Computed values

compound & symmetry & experimental value & method & result \\
\hline
Ca2TeSe & P4/nmm & - & hybrid DFT (HSE06) & theoretical smallest direct gap 2.272 eV \\
AuCuSn8 & C222 & - & MACE-MPA-0 (machine-learned potential) & volume 25.4 Å³ per atom \\
AuCuAs & P4/nmm & - & WC & density of states within about 0.2 eV of the Fermi level 0.358 states/eV per atom \\
wurtzite aluminium arsenide & - & AlAs (zincblende, F-43m): bulk modulus 77 GPa & GFN1-xTB (tight binding) & bulk modulus 67 GPa \\